First-principles data

Sc single atom on defective free-standing 1H-WSe2 monolayer with a four-atom vacancy (1 W + 3 neighbouring Se) cut from the upper side by HSE06+rVV10 on r2SCAN+rVV10 geometries (remark: the same calculation in r2SCAN+rVV10 missed its lab check) => binding energy (at its deepest site, against the free atom, positive if bound) 6.22 eV, energy relative to the free atom (at the transition state for passing through) -5.88 eV, energy relative to an adatom on the pristine sheet (at its deepest site) -5.04 eV, energy relative to an adatom on the pristine sheet (at the transition state for passing through) -4.69 eV
non-crystalline In–Ga–Zn oxide with [In]:[Ga]:[Zn] = 2:3:1, O atom (bonded to 3 Ga; 2.45 Å from the defect) at an O vacancy (charge 0; the missing O was bonded to 2 Ga and 1 Zn; nearest metals Ga at 0.9 Å, Ga at 2.0 Å, Zn at 2.2 Å, Zn at 2.9 Å and Ga at 3.2 Å) by r2SCAN (remark: not checked against measurements; a learned potential made the glass; includes a lasting rearrangement of the glass; with the core hole its sign may differ) => initial-state O 1s binding-energy shift (relative to its element's mean in the defect-free film) 0.67 eV, initial-state O 1s binding-energy shift (relative to the same atom without the defect) -0.07 eV
a-Si2N2O (1.7 NH2 nm⁻², 3.4 OH nm⁻², 3.4 NH nm⁻²), etch step (*N)(*O)2Si(NH2) + HF(g) + NH3(g) → (*N)(*O)2SiF + NH3(g) + NH3(g) (HF replacing NH2, with NH3 as the proton's relay), at the Si that starts bonded to O at 1.63, O at 1.64, N at 1.71 and N at 1.72 Å, whose 1.71 Å bond breaks, 1.18 nm² cell by r2SCAN+rVV10 (remark: one patch of a glass that a learned potential made; one site of one small amorphous model; the surface is metastable, as it has a lower form) => computed gap of the thin slab with its surface states (before the step) 4.44 eV
gaseous ZnMe(GeH3), name: (germyl)(methyl)zinc by binary-encounter-Bethe (BEB) theory on G0W0 levels//ωB97X-D3(BJ) (remark: this method missed its lab check) => peak total electron-impact ionization cross section 11.4 Å²